DFT results

[r2SCAN] Ca3AgIn2 [P4/mmm]: lattice constant a = 3.785 Å, lattice constant c = 11.40 Å, density = 4.653 g/cm³, mean distance to the nearest neighbour = 3.260 Å, shortest distance between two atoms = 3.218 Å
[HSE06] In2SeS4 [#87]: lattice constant a = 7.193 Å, lattice constant c = 6.813 Å, density = 4.115 g/cm³, mean distance to the nearest neighbour = 2.495 Å, mean distance from Se to its 4 nearest neighbours = 2.517 Å
[r2SCAN] Hf3P [#82], Ti-for-Hf substitution (14-fold site), 4.17% Ti: lattice constant a = 10.70 Å, lattice constant c = 5.265 Å, mean distance from the doped site to its nearest neighbour = 2.624 Å, change in volume per atom = -0.665 %
[r2SCAN] Be4CdZn3Te8 [P3m1]: lattice constant a = 4.179 Å, lattice constant c = 27.86 Å
[r2SCAN] CoGa2Al6 [#189]: lattice constant a = 6.833 Å, lattice constant c = 3.467 Å, density = 4.267 g/cm³, mean distance to the nearest neighbour = 2.484 Å, shortest distance between two atoms = 2.417 Å
[r2SCAN] MgCdZn2Te4 [#38], Ga-for-Zn substitution, 1 in 8: lattice constant a = 4.475 Å, lattice constant b = 8.932 Å, lattice constant c = 12.75 Å, mean distance from the doped site to its 4 nearest neighbours = 2.797 Å, change in volume per atom = 1.219 %
[r2SCAN] La4Te7 [#35], Se-for-Te substitution (5-fold site), 1 in 21: lattice constant a = 8.995 Å, lattice constant b = 8.998 Å, lattice constant c = 9.196 Å, mean distance from the doped site to its 5 nearest neighbours = 3.212 Å, change in volume per atom = -0.954 %
[r2SCAN] LaNi6Cu6 [C2/m]: lattice constant a = 9.588 Å, lattice constant b = 8.339 Å, lattice constant c = 4.714 Å